Q: What does r2SCAN on HSE06 geometries give for an O interstitial (O_i) in beta-Si3N4 (space group P63/m, no. 176) (q = -1, S = 1/2, approximate Cs symmetry) (remark: this charge is never the stable one)?
A: The net spin on all the N atoms is 0.28 electrons, the net spin on all the O atoms is 0.73 electrons and the net spin on all the Si atoms is -0.01 electrons.